DFT results

IrSi in Pnma, interstitial Si
functional: r2SCAN meta-GGA
remark: this method missed its lab check on diffusion in compounds; the perfect crystal would probably distort at 0 K; the crystal distorts easily, so it may depend on the cell; may not be converged with the cell's size
b-axis diffusion activation energy, E<sub>f</sub> + E<sub>m</sub>, stoichiometric crystal at 300 °C: 3.67 eV
Q∥c (formation plus migration), stoichiometric crystal at 300 °C: 3.67 eV

AuAl in P21/m, interstitial Au, cell with β = 92°
functional: r2SCAN meta-GGA
remark: this method missed its lab check on diffusion in compounds
Q<sub>D</sub> across (001), sum of formation and migration energies, stoichiometric crystal, 300 °C: 2.88 eV